## clean (001) surface of C54-type TiSi2, reaction C4H7O* → C3H7* + CO* at a full inhibitor layer of butanal (bound by butanal → C4H7O* + H*; 3.8 per nm²), 1.57 nm² supercell
r2SCAN+rVV10 results
remark: the slab has a lower form
Bader charge of the reacting Ti atom at the transition state: 1.49 e

## bare TiN(100) slab, reaction Ru(tmm)(CO)3 → Ru(tmm)(CO)2* + CO* (Ru(tmm)(CO)3 = tricarbonyl(trimethylenemethane)ruthenium) at a full inhibitor layer of 1-hexyne (bound by BuCCH → C6H9* + ½ H2; 5.6 per nm²), 1.78 nm² supercell
r2SCAN+rVV10 results
remark: a spectator ligand has slipped on or left its metal; an unconfirmed saddle; the inhibitors move aside, over an unknown barrier
Bader charge of the reacting Ti atom at the transition state: 1.91 e
Bader charge of the reacting Ru atom at the transition state: 0.91 e
Bader charge of the reacting C atom at the transition state: 1.16 e